{"compound": "SrCaTi2N4", "space_group": "P4mm", "system": "neutral titanium-site vacancy (VTi) (site 1 of 2), 32-site supercell", "method": "AM05+SOC", "remark": "doubtful: the moment doesn't fit the electron count, so bands are partly filled on this k-mesh", "total magnetic moment per cell [Bohr magnetons]": 3.105, "maximum atom-resolved spin moment [Bohr magnetons]": 0.707, "maximum absolute local orbital moment [Bohr magnetons]": 0.006}
{"compound": "Sr2Ni3", "space_group": "Immm", "system": "(100) face, 4.2 Å thick", "method": "r²SCAN", "DOS within ~0.2 eV of EF [states/eV per atom]": 1.595}
{"compound": "Zr3Ta2C5", "space_group": "C2/m", "system": "(100) face, 9.3 Å thick", "method": "AM05", "DOS within ~0.2 eV of EF [states/eV per atom]": 0.555}
{"compound": "VSnS3Te", "space_group": "P3m1", "method": "r²SCAN", "DOS within ~0.4 eV of EF [states/eV per atom]": 0.335, "spin polarization near EF [%]": 74.15, "maximum atom-resolved spin moment [Bohr magnetons]": 1.439}
{"compound": "KHgTlTe", "space_group": "F-43m", "system": "(110) face, 5.7 Å thick", "method": "HSE06", "average nearest-neighbour interatomic distance [angstrom]": 3.295, "film thickness (nucleus to nucleus) [angstrom]": 4.245, "minimum interatomic distance [angstrom]": 3.145}
{"compound": "beta-gallium oxide", "space_group": "C2/m", "system": "beryllium-on-gallium substitution (BeGa) (4-fold site), 1/16 substitution", "method": "HSE06", "computed E_LUMO − E_HOMO [eV]": 2.252, "total magnetic moment per cell [Bohr magnetons]": 1, "maximum atom-resolved spin moment [Bohr magnetons]": 0.810}
{"compound": "Fr2TeS2", "space_group": "Cmc21", "system": "(110) face, 12.8 Å thick", "method": "PET-MAD-S 1.6 (machine-learned potential)", "surface formation energy [J m-2]": 0.23}
{"compound": "RbNaTlBi", "space_group": "R3m", "system": "(11-20) face, 7.9 Å thick", "method": "r²SCAN", "electron affinity (EA) [eV]": 2.54}
{"compound": "NiAgSe3", "space_group": "C2/m", "system": "(010) face, 11.6 Å thick", "method": "r²SCAN", "electron work function [eV]": 5.25}
{"compound": "Zr3RuZn2", "space_group": "P-3m1", "method": "r²SCAN", "a [angstrom]": 4.648, "unit cell dimension c [angstrom]": 5.780}
{"compound": "NbV2", "space_group": "P63/mmc", "method": "PBEsol", "stiffness matrix element C33 [GPa]": 263.2, "stiffness matrix element C44 [GPa]": 41.62, "isotropic Poisson ratio (VRH)": 0.394}
{"compound": "Ta2W4CN5", "space_group": "P3m1", "system": "neutral tungsten-site vacancy (VW) (site 1 of 4), 48-atom supercell, referenced to the pure elements", "method": "r2SCAN+D3(BJ)-ATM+SOC", "formation energy E_f [eV]": 1.00}
{"compound": "Sr2FeO3F", "space_group": "I4mm", "system": "ruthenium-on-iron substitution (RuFe), 1/4 substitution", "method": "r²SCAN", "a [angstrom]": 3.887, "unit cell dimension c [angstrom]": 12.91, "mean dopant-site bond length (CN = 5) [angstrom]": 2.011, "per-atom volume change ΔV/V0 [%]": 0.739}
{"compound": "BaAg2SnS2Se2", "space_group": "C2", "system": "tellurium-on-selenium substitution (TeSe), 1/8 substitution", "method": "r²SCAN", "energy of substitution [eV]": 0.61}
{"compound": "RhCo2Ni", "space_group": "P3m1", "system": "(11-20) surface, 3.8 Å film", "method": "HSE06", "remark": "doubtful: it includes the strain energy of another functional's geometry", "surface formation energy [J m-2]": 1.92}
{"compound": "CaCuPtO4", "space_group": "Imma", "system": "silver-on-copper substitution (AgCu), 1/4 substitution", "method": "PBEsol", "remark": "doubtful: the moment doesn't fit the electron count, so bands are partly filled on this k-mesh", "total magnetic moment per cell [Bohr magnetons]": 2.667, "maximum atom-resolved spin moment [Bohr magnetons]": 0.478}
{"compound": "NiTeS2", "space_group": "R-3m", "system": "(11-20) face, 6.8 Å thick", "method": "LDA", "DOS within ~0.2 eV of EF [states/eV per atom]": 0.695}
{"compound": "CaPt6B2", "space_group": "P6/mmm", "system": "(10-11) surface, 3.6 Å film", "method": "HSE06", "remark": "doubtful: it includes the strain energy of another functional's geometry", "surface formation energy [J m-2]": 1.65}
{"compound": "Sr2ZnSb2", "space_group": "Ibam", "system": "tellurium-on-antimony substitution (TeSb), 1/12 substitution", "method": "HSE06", "energy of substitution [eV]": -0.53}
{"compound": "Ti2MoCo", "space_group": "P4/mmm", "system": "Mn substituting for Co, 1 in 8", "method": "r²SCAN", "energy of substitution [eV]": 0.36}
{"compound": "MgV2Cl6", "space_group": "C2/m", "system": "isolated sheet, 1L nanosheet", "method": "LDA", "remark": "not the ground state; doubtful", "harmonic average of the effective mass of holes over crystal directions [m₀]": 3.613}
{"compound": "HfNb2Ga2", "space_group": "P4/mbm", "system": "(100) face, 14.0 Å thick", "method": "HSE06", "computed band-gap energy [eV]": 0.00}
{"compound": "SiGe", "space_group": "P21/m", "system": "neutral Ge-on-Si antisite (next to 3 Ge and 1 Si), 48-atom cell", "method": "PBEsol", "avg. 1NN radial relaxation around the defect (+ outward, − inward) [angstrom]": 0.040, "displacement d_max of the most displaced host atom [angstrom]": 0.041}
{"compound": "VRh", "space_group": "P4/mmm", "system": "silver-on-vanadium substitution (Ag_V), 1/16 substitution", "method": "r²SCAN", "DOS within ~0.4 eV of EF [states/eV per atom]": 1.034}
{"compound": "strontium aluminum niobate", "space_group": "I4/m", "system": "neutral interstitial oxygen (O_i), 40-atom supercell, referenced to the pure elements", "method": "LDA", "remark": "doubtful: it includes the strain energy of another functional's geometry", "formation energy E_f [eV]": 1.12}
{"compound": "Sc6SiS5", "space_group": "C2/m", "system": "(010) face, 5.5 Å thick", "method": "HSE06", "remark": "doubtful: it includes the strain energy of another functional's geometry", "surface formation energy [J m-2]": 1.04}
{"compound": "YIrBi", "space_group": "P-62m", "system": "(10-10) surface, 6.6 Å film", "method": "vdW-DF-cx", "remark": "doubtful", "electron work function [eV]": 2.74}
{"compound": "SrSnS2", "space_group": "Pmn21", "system": "(100) face, 8.3 Å thick", "method": "SevenNet-l3i5 (machine-learned potential)", "surface formation energy [J m-2]": 0.36}
{"compound": "ScCu2Al", "space_group": "Fm-3m", "system": "(110) face, 6.5 Å thick", "method": "SOGGA", "computed band-gap energy [eV]": 0.00}
{"compound": "BaMnPtO6", "space_group": "P312", "system": "(11-20) face, 10.2 Å thick", "method": "r2SCAN+rVV10", "surface formation energy [J m-2]": 1.07}
{"compound": "K2NiF4-type Ba2ZrO4", "system": "gallium-on-zirconium substitution (GaZr), 1/5 substitution", "method": "PBEsol", "remark": "doubtful", "total magnetic moment per cell [Bohr magnetons]": 0.394, "maximum atom-resolved spin moment [Bohr magnetons]": 0.037}
{"compound": "CsCuF3", "space_group": "P4/mbm", "method": "PBEsol+D3", "computed band-gap energy [eV]": 0.00}